First-principles data

Formula; Symmetry; Theory; Result; lab value
Lu12Ni2Sn3; #139; DFT (r2SCAN); "ρ 9.98 g/cm3; energy of cohesion 4.59 eV per atom; electronic DOS g(E_F) 0.493 per eV per atom"; -
CuZn2AlTe4; #31; DFT (r2SCAN); "ρ 5.43 g/cm3; energy relative to the most stable decomposition products 6 meV per atom; energy of cohesion 2.93 eV per atom"; -
rock salt EuTe; #225; DFT (PBE); "ρ 6.64 g/cm3; energy relative to the most stable decomposition products -376 meV per atom; energy of cohesion 3.87 eV per atom; electronic DOS g(E_F) 0.31 per eV per atom"; density 6.48 g/cm³
Cs2AgAlF6; P4/mmm; DFT (r2SCAN); "ρ 4.96 g/cm3; energy of cohesion 4.32 eV per atom"; -